Computed values

Q: What does DFT-HSE06 give for the germanium–nitrogen complex (Ge_{In}–N_{O}) in c-In2O3 (charge +3, spin 1/2, on the In site with 6 O at a mean 2.19 Å, about C1 symmetry, nucleus: In with 5 O at 2.12 to 2.15 Å, 2.88 Å from the atom with the most spin) (remark: the isotropic part lacks core polarization)?
A: The isotropic ¹¹⁵In hyperfine coupling a is -17.9 MHz and the axial ¹¹⁵In hyperfine coupling b (A∥ = a + 2b) is 1.27 MHz.

Q: What does DFT-r2SCAN give for an O atom (bonded to 1 In and 2 Ga; to 2 In and 1 Ga without the defect; 1.98 Å from the defect) at an O vacancy holding one H (charge +1; as H on metal; the missing O was bonded to 1 In and 2 Ga; nearest metals Ga at 1.8 Å, Ga at 2.2 Å, In at 2.5 Å, Ga at 2.8 Å and In at 3.6 Å) in amorphous In-Ga oxide (In:Ga = 1:1) (remark: not checked against measurements; a learned potential made the glass; without the cell's charged background, about 0.2 eV higher per unit of positive charge; with the core hole its sign may differ)?
A: The initial-state O 1s binding-energy shift (relative to its element's mean in the defect-free film) is -0.18 eV and the initial-state O 1s binding-energy shift (relative to the same atom without the defect) is 0.26 eV.

Q: What does transition-state theory on rev-vdW-DF2//r2SCAN+rVV10 give for the reaction Mo(cht)(CO)3 → C10H7MoO3* + H* (by C-H scission; Mo(cht)(CO)3 = tricarbonyl(cycloheptatriene)molybdenum) at a full inhibitor layer of acetylacetone (enol) (bound by Hacac → C5H7O2* + ½ H2; 2.7 per nm²) on clean (110) surface of tungsten (1.48 nm² periodic slab, gas held at 10 Pa) (remark: not checked against measurements; a product has no bond to the surface, and might desorb; with estimated vibrations)?
A: The log10 of the net rate per site in s⁻¹, ignoring competing reactions (150 °C) is -30.9, the log10 of the net rate per site in s⁻¹, ignoring competing reactions (250 °C) is -25.9 and the log10 of the net rate per site in s⁻¹, ignoring competing reactions (350 °C) is -22.5.

Task: estimate the scalar-relativistic ωB97M-V result for the potassium–cobalt neutral-atom pair in isolation (lowest-energy state found, with respect to the isolated atoms) (remark: not checked against measurements).
Answer: interaction energy (1.8 Å apart) 2.030 eV, interaction energy (2 Å apart) 0.742 eV, interaction energy (2.2 Å apart) -0.035 eV and interaction energy (2.4 Å apart) -0.515 eV

Task: estimate the ωB97M-V/SMD//B3LYP-D4 result for the cleavage of the Ge–O bond by HF in water for the Ge(OH)2F-OSiH3 cluster model of oxidized SiGe (3 additional explicit waters, etchant concentration 1 mol/L, associative mechanism, alternative to the lowest-energy path located) (remark: this method missed its lab check).
Answer: Gibbs energy barrier at 25 °C (largest rise from the reactants or any minimum reached first) 29.9 kJ/mol

Q: What does r2SCAN+rVV10 give for one H2O molecule in amorphous SiOCN with 11% H (modelled as Si40O40N18C10H14) (at one cell's bottleneck, in a ring of 8 Si, 1 C, 2 N and 5 O atoms, centred 2.09 Å from the nearest atom of the undisturbed glass, closest contact H to O 1.72 Å) (remark: not checked against measurements; the glass is a bond-switching model; for the intact gas, which may also react with the glass)?
A: The barrier to permeation (highest point of the easiest path through the glass, relative to the free gas) is -0.17 eV, the barrier to diffusion (highest point of the easiest path through the glass, relative to the lowest site) is 0.53 eV and the zero-point correction to the barrier to permeation is 0.10 eV.

Q: What does B2GP-PLYP-D3(BJ)//ωB97X-D3(BJ) give for gaseous WOCl3 (name: trichlorooxotungsten) (remark: not checked against measurements)?
A: The vertical ionization energy is 8.19 eV, the adiabatic ionization energy is 7.84 eV, the vertical electron affinity is 1.83 eV, the adiabatic electron affinity is 2.27 eV and the anion vertical detachment energy is 2.71 eV.

Task: estimate the transition-state theory on optB88-vdW//r2SCAN+rVV10 result for the reaction MoCl5 → MoCl5* (between the inhibitors) at a full inhibitor layer of butanal (bound by butanal → C4H7O* + ½ H2; 3.8 per nm²) on clean (0001) surface of ruthenium (1.57 nm² periodic slab, gas held at 10 Pa) (remark: not checked against measurements; from a constrained structure, not a true saddle; the adsorbed precursor is ionized, so this holds only at about one per cell; the top may be a constrained point on the way into the layer; with estimated vibrations).
Answer: log10 of the rate constant of the reaction from the adsorbed state in s⁻¹ (400 °C) 10.4

Task: estimate the scalar-relativistic r2SCAN result for the chlorine–bromine neutral-atom pair in isolation (lowest state found, φ defined by V(r) = (Z_1Z_2e²/4πε_0r)φ(r)) (remark: not checked against measurements).
Answer: screening function (0.5 Å apart) 0.0683, screening function (0.6 Å apart) 0.0455, screening function (0.7 Å apart) 0.0322, screening function (0.8 Å apart) 0.0239, screening function (0.9 Å apart) 0.0178 and screening function (1 Å apart) 0.0131

Q: What does ωB97M-V//ωB97X-D3(BJ) give for the protonolysis reaction TaCl5(g) + H2O2(g) → Ta(OOH)Cl4(g) + HCl(g) (remark: this method missed its lab check on transition metals' reaction enthalpies)?
A: The reaction enthalpy at 298 K is -22.5 kJ/mol, the Gibbs energy of reaction at 100 °C and 1 bar is -18.3 kJ/mol, the Gibbs energy of reaction at 200 °C and 1 bar is -17.4 kJ/mol, the Gibbs energy of reaction at 300 °C and 1 bar is -16.7 kJ/mol and the Gibbs energy of reaction at 400 °C and 1 bar is -16.0 kJ/mol.

Task: estimate the HSE06 on r2SCAN geometries result for an O atom (bonded to 2 In and 2 Zn; to 1 In and 2 Zn without the defect; 2.82 Å from the defect) at interstitial H (charge -1; as a hydroxyl; nearest metals In at 2.5 Å, In at 2.6 Å, Zn at 2.6 Å, Zn at 2.7 Å and In at 2.9 Å) in amorphous In-Ga-Zn-O (In:Ga:Zn = 5:1:6) (remark: such values missed their lab check; a learned potential made the glass; it may ionize in a larger cell; metals trap two of the electrons, and in HSE06 such forms are almost never as stable as charge +1; includes a lasting rearrangement of the glass; the sign means little, as η is near 1).
Answer: quadrupole coupling C_Q of ¹⁷O -2.78 MHz

Task: estimate the r2SCAN+rVV10 result for EtCOOH adsorbed on Co(0001), with a full layer of H in fcc hollows (intact molecule, surface coverage 1.19 nm^-2).
Answer: net Bader charge on the adsorbate -0.02 e, work function change on adsorption -0.20 eV and magnitude of the adsorbate's Hirshfeld spin moment 0.00 μB

Q: What does DFT-r2SCAN give for the carbon–phosphorus complex (C_{Si}–P_{Si}) in beta-Si3N4 (charge -1, C1 symmetry, local vibrational mode: the 5th highest of 5, in a phonon gap) (remark: its lab check passed, but had no case like this; may lie within the host's longitudinal optical band)?
A: The isotope shift of the harmonic wavenumber (¹³C in place of ¹²C at the defect's C) is -5.7 cm-1.

Q: What does ωB97M-V//ωB97X-D3(BJ) give for anion dissociation (SiH3⁻ → SiH2⁻ + H, gas phase) (remark: not checked against measurements)?
A: The dissociation energy at 0 K is 3.28 eV.

Task: estimate the r2SCAN ΔSCF on r2SCAN+rVV10 geometries result for a surface O atom (bonded to 2 Ti, and to Mo of the adsorbate; 0.2 Å above the adsorbate-free surface's top heavy atom) beside the adsorbed product of the step MoO2Cl2 → MoO2Cl* + Cl* on clean anatase TiO2(101) (adsorbed at an areal density of 0.86/nm²) (remark: its lab check passed, but had no case like this; the product may have lower forms).
Answer: core-level O 1s binding energy (from the vacuum level of the adsorbate-free surface, calibrated to one measured line) 536.70 eV, core-level O 1s binding-energy shift (relative to the substrate's own line) 1.11 eV, initial-state part of the O 1s shift (relative to the substrate's own line) 0.83 eV and final-state (screening) part of the O 1s shift (relative to the substrate's own line) 0.28 eV

Q: What does scalar-relativistic CCSD(T) give for the scandium–tungsten neutral-atom pair in isolation (lowest-energy state found, zero impact parameter, as a function of c.m. collision energy) (remark: not checked against measurements; lacks spin-orbit coupling, which matters here)?
A: The distance of closest approach (at 10 eV) is 1.497 Å, the distance of closest approach (at 30 eV) is 1.305 Å and the distance of closest approach (at 100 eV) is 1.060 Å.

Task: estimate the harmonic transition-state theory on r2SCAN+rVV10//rev-vdW-DF2 result for Mo(NH3)Cl4* dissociation to MoCl4* + NH3* on β-Mo2N(001) (Mo/N termination) (remark: the same calculation in rev-vdW-DF2 missed its lab check on barriers; may include the slab's own magnetism; only an estimate, as no saddle converged).
Answer: log10 of the forward rate constant in s⁻¹ (200 °C) 2.0, log10 of the forward rate constant in s⁻¹ (300 °C) 4.3 and log10 of the forward rate constant in s⁻¹ (400 °C) 5.9

Q: What does transition-state theory on rev-vdW-DF2//r2SCAN+rVV10 (no better than guessing on published processes) give for the initial uptake of MoF6 after the inhibitor butanethiol (100 Pa; a layer with a one-molecule gap in each cell wherever it stays) on bare TiN(100) versus amorphous Si3N4 with 4.3 NH2 and 4.3 NH per nm² (precursor at 10 Pa) (remark: this method missed its lab check on sticking probabilities; first steps on ideal surfaces, not a film's selectivity; one patch of a glass that a learned potential made; the slab has a lower form; this approach missed its lab check on selectivity; uptake on TiN(100) is rough)?
A: The log10 of the uptake rate on TiN(100) over that on Si3N4 (250 °C) is 2.2 and the log10 of the uptake rate on TiN(100) over that on Si3N4 (400 °C) is 2.8.

Q: What does LDA on r2SCAN+rVV10 geometries give for an unsupported (001) nanosheet comprising 6 cationic layers of m-Hf0.5Zr0.5O2 (P21/c) (Hf and Zr on alternating planes, each surface covered with 1 HCl per 27 Å² cell) (remark: not checked against measurements)?
A: The surface energy (mean of both faces, relative to the crystal and free HCl at 0 K) is 0.49 J/m², the energy relative to the bulk monoclinic (P21/c) phase and free HCl at 0 K is 135.6 meV per cation, the energy of the crystal that it was cut from relative to the bulk monoclinic (P21/c) phase is 0.3 meV per cation and the energy change from the bare film (per HCl taken up, negative if favorable) is -2.353 eV.

Q: What does detailed balance with unit sticking on optB88-vdW//rev-vdW-DF2 give for Mo(321) with adsorbed C2H2 (remark: the same calculation in rev-vdW-DF2 missed its lab check on binding energies)?
A: The log10 of the desorption rate constant in s⁻¹ (200 °C) is -21.8, the log10 of the desorption rate constant in s⁻¹ (300 °C) is -15.0 and the log10 of the desorption rate constant in s⁻¹ (400 °C) is -10.3.

Task: estimate the DFT-r2SCAN result for 4H-SiC (P63mc) with N on 1.56% of the C sites (7.6×10²⁰ cm⁻³) (periodic array of neutral dopants, site beside 4 Si (quasi-cubic), at the undoped r2SCAN lattice, site symmetry 3m, no spin-orbit coupling) (remark: the same calculation in HSE06 missed its lab check; another form is close in energy, and other methods may prefer it).
Answer: optical effective mass of the electrons 0.422 m_e and unscreened plasma energy 1.57 eV

Task: estimate the r2SCAN+rVV10 result for Sr and Si co-doped wurtzite GaN (4.17% and 4.17% of cation sites, respectively) (0 GPa, Ga44Sr2Si2N48 quasirandom supercell, single configuration) (remark: not checked against measurements).
Answer: static permittivity perpendicular to c (at fixed strain) 9.90 and static permittivity along c (at fixed strain) 10.97

Q: What does LAK + Boltzmann transport with a constant mean free path give for SrHg2 (Imma) (r2SCAN-optimized geometry with lattice parameters a < b < c) (remark: the same calculation in r2SCAN missed its lab check)?
A: The apparent carrier density from the size of the mean Hall coefficient at 295 K is 2.43 ×10²² cm⁻³ and the Hall mobility at 295 K per nm of mean free path is 1.38 cm²/(V s).

Task: estimate the r2SCAN+rVV10 with PBEsol's Born charges and ε∞ result for Sn-doped anatase TiO2 (4 Sn replacing Ti per 8 f.u.) (single SQS, zero stress, space group P2221, ideal anatase axes with a ≤ b, single domain at 0 K and constant strain) (remark: this method missed its lab check).
Answer: mean static permittivity 47.1, static permittivity along a 63.6, static permittivity along b 63.6 and static permittivity along c 14.2

Task: estimate the r2SCAN+rVV10//rev-vdW-DF2 result for PdF3 (R-3c) (remark: not checked against measurements; counts from a falsely ferromagnetic state of an element; open d shells are described poorly without a U).
Answer: energy of formation -1.49 eV per atom
In the lab, Pd2F6 (R-3) shows a formation enthalpy of -967.4 kJ/mol (298.15 K, fluorine bomb calorimetry).

Q: What does DFT-HSE06 give for hafnium substituting for tungsten next to one hydrogen adatom in free-standing monolayer 2H-WSe2 (remark: the same atoms are lower as another defect; not checked against measurements)?
A: The formation energy when neutral (from hcp Hf, H2 gas and bcc W) is -0.31 eV.

Q: What does r2SCAN+rVV10//rev-vdW-DF2 give for Rh(211) with adsorbed HCHO (remark: the same calculation in rev-vdW-DF2 missed its lab check on binding energies; the slab's lower magnetic state isn't used)?
A: The harmonic free energy of adsorption at 10 Pa (200 °C) is -0.44 eV, the harmonic free energy of adsorption at 10 Pa (300 °C) is -0.20 eV and the harmonic free energy of adsorption at 10 Pa (400 °C) is 0.05 eV.

Q: What does DFT-r2SCAN give for an O atom (bonded to 4 In; 2.92 Å from the defect) at an O vacancy (charge +2; the missing O was bonded to 1 In, 1 Ga and 2 Zn; nearest metals Zn at 1.9 Å, In at 2.4 Å, Zn at 2.8 Å, Ga at 2.8 Å and Ga at 3.6 Å) in amorphous In-Ga-Zn-O (In:Ga:Zn = 2:1:1) (remark: such values missed their lab check; a learned potential made the glass; includes a lasting rearrangement of the glass)?
A: The quadrupole coupling C_Q of ¹⁷O is -3.08 MHz and the field-gradient asymmetry η is 0.23.

Q: What does PBE0-D3(BJ)/SMD//B3LYP-D4 give for the hydrolytic breaking of the Si-Si bond by aqueous acid (H3O⁺) in silicon modeled as the cluster Si(SiH3)2(OH)-SiH3 (3 extra explicit H2O, [etchant] = 1 M, direct route, no adduct) (remark: this method missed its lab check; probably too high, as the hydronium must stay beside the bond)?
A: The Gibbs energy barrier at 25 °C (largest rise from the reactants or any minimum reached first) is 159.8 kJ/mol and the log10 of the Eyring rate per bond in s⁻¹ (25 °C, 1 mol/L of etchant) is -15.2.

Task: estimate the r2SCAN+rVV10 result for a free-standing (110) film of 5 cation layers cut from monoclinic (P21/c) ZrO2 (bare) (remark: not checked against measurements).
Answer: effective coordination number in cation layer 1 (counted from the face with the higher vacuum level) 4.5, effective coordination number in cation layer 2 (counted from the face with the higher vacuum level) 6.7, effective coordination number in cation layer 3 (counted from the face with the higher vacuum level) 6.7, effective coordination number in cation layer 4 (counted from the face with the higher vacuum level) 6.4 and effective coordination number in cation layer 5 (counted from the face with the higher vacuum level) 5.3

Task: estimate the r2SCAN+rVV10 result for CoCp2 adsorbed on hydroxylated monoclinic HfO2(-111), with 2.3 terminal OH, 2.3 bridging OH and 2.3 H2O per nm² (coverage 0.76 per nm², intact) (remark: not checked against measurements).
Answer: adsorption energy (negative if bound) -0.84 eV

Task: estimate the HSE06-D3(BJ)//r2SCAN+rVV10 result for the reaction O-[C3H9Si]* + Ta(NMe2)5 → O-Ta(NMe2)4* + [C3H9Si]NMe2 (Ta(NMe2)5 = pentakis(dimethylamido)tantalum) at a full inhibitor layer of (dimethylamino)trimethylsilane (bound by SiMe3(NMe2) + H* → SiC3H9* + C2H7N; 0.7 per nm²) on methylated amorphous SiO2 with 2.8 Si-CH3/nm² and 1.4 OH/nm² (model of SiOCH) (in-plane cell area 1.45 nm²) (remark: not checked against measurements; a higher saddle may lie on the way; from a constrained structure, not a true saddle; one patch of a glass that a learned potential made; the slab may have a lower form).
Answer: transition-state energy (relative to the separated reactants) 1.94 eV and activation barrier (from the adsorbed state) 2.84 eV